[r2SCAN+rVV10] bare rutile TiO2(110), etch step *TiBr + HBr(g) → *TiBr-Br + H (on 1 O) (HBr splitting its H-Br bond; once the site has reacted with 1 HBr), 1.15 nm² cell (remark: sensitive to the slab's thickness; the saddle covers only a later part of the step): titanium-bromine distance in the transition-state geometry, for the bond that forms = 3.11 Å, r(Br-H) at the TS, bond broken = 1.53 Å, lower bound on the imaginary frequency of the transition state = 193 cm-1